- the gas-phase ligand exchange Mo((CH3)3CN)2(N(CH3)2)2 + AlH3 → MoH((CH3)3CN)2(N(CH3)2) + AlH2(N(CH3)2): PBE0-D3(BJ)//ωB97X-D3(BJ) (ωB97X-V for some structures) (remark: not checked against measurements) transition-state enthalpy at 298 K (relative to the separated reactants, singlet path, step 2 of 2) -115.6 kJ/mol
- gas-phase ligand metathesis Co(acac)2 + BCl₃ → Co(acac)Cl + BCl₂OC(CH₃)(CHC(CH₃)(O)), acac: acetylacetonate: PW6B95-D3(BJ)//ωB97X-D3(BJ) (remark: not checked against measurements) transition-state enthalpy at 298 K (relative to the separated reactants, quartet path, step 1 of 2) -26.8 kJ/mol